{"formula": "B2 Ba2 Cd1 O6", "sg": "C2/m", "case": "(20-1) surface plane, outermost layer O, subsurface B", "xc": "r²SCAN", "energy of filled surface states above the top of the valence band [eV]": 0.90, "surface LUMO depth below the bulk conduction band minimum [eV]": 0.45, "half the trace of the surface stress tensor (tensile positive) [N/m]": -0.7}
{"formula": "Ba1 Ge4 Rh2 S6", "sg": "Pbca", "case": "(100) surface plane, outermost layer S, subsurface Ge", "xc": "r²SCAN", "energy of filled surface states above the top of the valence band [eV]": 0.47, "surface LUMO depth below the bulk conduction band minimum [eV]": 0.59, "half the trace of the surface stress tensor (tensile positive) [N/m]": 0.2}
{"formula": "rhodonite (MnSiO3)", "sg": "P-1", "case": "(01-1) surface, ending in half a plane of O over Mn (out of MnO), O (out of MnO), half a plane of O and Si", "xc": "r2SCAN+U", "energy of filled surface states above the top of the valence band [eV]": 0.43, "half the trace of the surface stress tensor (tensile positive) [N/m]": 1.0}
{"formula": "K2 Pt1 Te2", "sg": "Immm", "case": "(010) surface plane, outermost layer Te, subsurface K2Pt", "xc": "r2SCAN+rVV10", "energy of filled surface states above the top of the valence band [eV]": 0.63, "half the trace of the surface stress tensor (tensile positive) [N/m]": -0.2}